Computed values

formula; functional; silicon-hydrogen distance in the activated complex (bond being broken) [angstrom]; r(H···Br) of the newly forming bond in the transition structure [angstrom]; ν‡ (magnitude of the imaginary frequency, fixed slab) [cm-1]; net atomic Bader charges summed over the adsorbate in the transition state [e]; ZPE difference between transition state and initial state [eV]
Si3H8_ads + Br_ads → SiH3SiH2SiH2_ads + HBr_ads on the Si termination of hexagonal MoSi2(10-11); rev-vdW-DF2; 1.84; 1.83; 823; -0.27; -0.10